Calculated properties

We ran HSE06-D3(BJ)//r2SCAN+rVV10 on H2O adsorbed on a full inhibitor layer of methanesulfonic acid (bound by MeSO3H + OH* → CH3SO3* + H2O; 3.4 per nm²) on amorphous SiO2 surface bearing 4.1 OH groups per nm² (1.45 nm² cell) (remark: r2SCAN+rVV10 missed its lab check on layers' densities and losses; one patch of a glass that a learned potential made; the slab has a lower form) and found that its E_ads of the molecule (negative = bound) is -0.57 eV.

When (cyclopentadienyl)tris(dimethylamido)hafnium adsorbed on a full inhibitor layer of benzotriazole (bound by benzotriazole → C6H5N3*; 1.9 per nm²), less one molecule per cell, on clean Ru(0001) surface (1.57 nm² cell) is calculated with r2SCAN+rVV10 (remark: not checked against measurements), the E_ads of the molecule (negative = bound) is -1.73 eV.

When H2O adsorbed on a full inhibitor layer of trichloro(propyl)silane (bound by Si(nPr)Cl3 + H* → SiC3H7Cl2* + HCl; 2.6 per nm²) on amorphous Si3N4 film surface with NH2 and NH site densities of 4.3 and 4.3 nm⁻², respectively (1.16 nm² cell) is calculated with optB88-vdW//r2SCAN+rVV10 (remark: r2SCAN+rVV10 missed its lab check on layers' densities and losses; one patch of a glass that a learned potential made; the slab has a lower form), the E_ads of the molecule (negative = bound) is -0.36 eV.

We ran optB88-vdW//r2SCAN+rVV10 on iodoethane adsorbed on clean W(110) surface (1.13 nm² cell) (remark: not checked against measurements) and found that its E_ads of the molecule (negative = bound) is -1.30 eV.

We ran optB88-vdW//r2SCAN+rVV10 on octylphosphonic acid adsorbed on amorphous Al2O3 surface bearing 7.2 OH groups per nm² (2.22 nm² cell) (remark: not checked against measurements; includes a surface proton's move; one patch of a glass that a learned potential made; the slab has a lower form) and found that its E_ads of the molecule (negative = bound) is -2.98 eV.